Simulation summary

r2SCAN+rVV10 run on C4H8ClNO2S (P21/c) finished: a-axis hole effective mass = 2.1 m_0, effective hole mass parallel to b = 36 m_0